Computed values

When OsSi (Pm-3m) (0.2 at.% excess Os) is calculated with r2SCAN + transition-state theory with r2SCAN vibrations (remark: this method missed its lab check on diffusion in compounds; a lower path may exist; uses lower magnetic states in which it wasn't relaxed), the Arrhenius activation energy of the Os net-transport diffusion coefficient (not the tracer one) at 300 °C is 4.62 eV, the base-10 logarithm of the net-transport diffusion coefficient of osmium, as distinct from its tracer value, in cm²/s at 100 °C is -62.8, the base-10 logarithm of the net-transport diffusion coefficient of osmium, as distinct from its tracer value, in cm²/s at 300 °C is -42.0, the base-10 logarithm of the net-transport diffusion coefficient of osmium, as distinct from its tracer value, in cm²/s at 400 °C is -36.0, the frequency factor D_0 for net Os transport (not the tracer value) is 0.04 cm²/s and the activation volume describing the pressure dependence of the net-transport, non-tracer diffusivity of Os is 1.01 atomic volumes.
When AlOs (Pm-3m, #221) (0.2 at.% excess Os) is calculated with r2SCAN + transition-state theory with r2SCAN vibrations (remark: this method missed its lab check on diffusion in compounds; uses lower magnetic states in which it wasn't relaxed; a lower path may exist), the Arrhenius activation energy of the Os net-transport diffusion coefficient (not the tracer one) at 300 °C is 4.78 eV, the base-10 logarithm of the net-transport diffusion coefficient of osmium, as distinct from its tracer value, in cm²/s at 100 °C is -62.6, the base-10 logarithm of the net-transport diffusion coefficient of osmium, as distinct from its tracer value, in cm²/s at 300 °C is -42.2, the base-10 logarithm of the net-transport diffusion coefficient of osmium, as distinct from its tracer value, in cm²/s at 400 °C is -35.9, the frequency factor D_0 for net Os transport (not the tracer value) is 0.7 cm²/s and the activation volume describing the pressure dependence of the net-transport, non-tracer diffusivity of Os is 1.18 atomic volumes.